Computed values

| formula | symmetry | system | functional | density of states within about 0.4 eV of the Fermi level [states/eV per atom] |
|---|---|---|---|---|
| La2IrGe3 | P6/mmm | Pd substituting for Ir, 1 in 4 | HSE06 | 0.343 |
| Cu2GeS3 | Imm2 | Zn substituting for Cu, 1 in 10 | HSEsol | 0.089 |